Computed values

Formula & Symmetry & Case & Theory & Remark & Mean electron effective mass [m_e] \\
\hline
monoclinic GaInS$_3$ & Cc & - & GGA-PBEsol & - & 0.21 \\
monoclinic I$_6$SnSr$_2$ & C2/m & - & DFT-LDA & - & 0.67 \\
orthorhombic Br$_3$LiSn & Cmc2$_1$ & sheet, 1 monolayer & DFT-LDA & - & 0.43 \\
monoclinic CCrNa$_3$O$_7$Si & P2$_1$/m & - & r²SCAN & - & 3.15 \\
InGaAl2S6 & R3 & - & r²SCAN & - & 0.20 \\
triclinic Ag$_2$F$_8$PdSn & P$\bar{1}$ & - & GGA-PBEsol & doubtful & 3.17 \\
Cd3Zn2Se3TeS & Cm & - & GGA-PBEsol & - & 0.07 \\
monoclinic BaCrO$_4$Sr & P2$_1$/m & - & GGA-PBEsol & - & 1.47 \\
tetragonal O$_8$Si$_2$TaY & I$\bar{4}$m2 & - & GGA-PBEsol & - & 1.85 \\
triclinic CdInLiSe$_2$Te & P1 & - & r²SCAN & - & 0.17 \\
trigonal As$_2$Ca$_2$Ra & P$\bar{3}$m1 & - & r2SCAN+SOC & - & 0.58 \\
AcScTeO6 & P312 & - & r2SCAN+rVV10 & - & 0.52 \\